First-principles data

crystal, space group, case, theory, remark, result
a-HfAl2O5, -, one He atom, r²SCAN+rVV10, not checked against measurements; a learned potential made the glass, "binding energy at the deepest site in the host (free gas as zero, negative if bound, median across 5 cells) 0.27 eV; E_sol + ΔZPE (lowest-energy site, free-gas reference, negative if bound, median of 5 cells) 0.33 eV"
amorphous SiO2 with 4.1 OH groups/nm², -, "C atom (in a molecule with no bond to the surface; bonded to 2 H, C and S) of intact adsorbed EtSH, coverage 0.69 × 10¹⁴ cm⁻²", HSE06 ΔSCF on r²SCAN+rVV10 geometries, "not checked against measurements; one small patch, and a learned potential made the glass; the surface is metastable, as it has a lower form", "core-level C 1s binding-energy shift (relative to C bonded to 2 H, C and S in gaseous EtSH) -0.47 eV"
"NH2/NH-terminated amorphous Si3N4 (4.3 NH2/nm², 4.3 NH/nm²)", -, "reaction Ru(PhEt)(Et-chd) → Ru(PhEt)* + Et-chd (Ru(PhEt)(Et-chd) = (1-ethyl-1,4-cyclohexadiene)(ethylbenzene)ruthenium) at a full inhibitor layer of butanal (bound by butanal → C4H8O*; 0.9 per nm²), 1.16 nm² supercell", rev-vdW-DF2//r²SCAN+rVV10, not checked against measurements; its edge-sharing tetrahedra may be unusually reactive; one patch of a glass that a learned potential made; the slab has a lower form, reaction energy from the separated reactants to the separated products 1.90 eV
alpha-Al2O3, R-3c, "calcium at the aluminum position, spin-polarized, total moment 1 μB at charge state 0 and 0 μB at charge state -1", DD-r²SCAN, such values missed their lab check, free-to-bound emission linewidth at 0 K (electron capture in charge state 0) 0.91 eV
monoclinic (P21/c) Hf0.5Zr0.5O2 with Mg on 9.38% of the cation sites and compensating vacancies on 4.69% of the O sites, -, "stress-free, one quasi-random Zr15Hf14Mg3O61 cell", DFT-LDA, not checked against measurements, mean electronic dielectric constant 4.90
reaction Ta((CH3)3CN)(N(CH3)2)3(g) + 3 [Al(CH3)2Cl]2(g) → Al3Ta(s) + 3 Al(CH3)Cl2(g) + CH3C(CH2)CH3(g) + 3 CH3NCH2(g) + 3/2 C2H4(g) + HCN(g) + 2 H2(g) + 5 CH4(g), -, -, r²SCAN+rVV10//rev-vdW-DF2, "this method missed its lab check, putting depositions too far uphill", "E_elec(products) − E_elec(reactants) 9.66 eV; ΔG_rxn (200 °C, each gas at 1 bar) 0.67 eV; ΔG_rxn (300 °C, each gas at 1 bar) -1.00 eV; ΔG_rxn (400 °C, each gas at 1 bar) -2.65 eV"
180° domain wall on (100) in ferroelectric orthorhombic Pca2_1 Hf0.5Zr0.5O2 with Gd substituted for Hf at the wall, -, "with the tetragonal pattern reversed and the polar layers in register, cations ordered in planes that alternate along c, charge -1, defect at (0, 0, 0) of the non-polar parent's cell, one defect per 51 Å² of wall", r²SCAN+rVV10, "not checked against measurements; uncorrected for its images' field, which can attract the wall", "trapping energy of the defect at the domain wall, positive if attractive 0.181 eV; magnitude of the defect energy difference between the two domains 0.003 eV"
amorphous InGaZnO4, -, "O atom (bonded to 1 In and 3 Zn; 2.70 Å from the defect) at an O vacancy holding two H (charge +2; as one H on metal and a hydroxyl; the missing O was bonded to 2 In, 1 Ga and 1 Zn; nearest metals Ga at 2.0 Å, In at 2.2 Å, Zn at 2.5 Å, In at 2.5 Å and Zn at 3.2 Å)", HSE06 on r²SCAN geometries, such values missed their lab check; a learned potential made the glass, ¹⁷O C_Q -2.42 MHz